Crystal	Space group	Theory	Theoretical band gap [eV]	observed
hexagonal Bi2O3	P6_2	DD-r²SCANH with spin-orbit coupling	3.65	Bi2O3 (phase not stated): band gap = 2.8 eV (300 K, direct)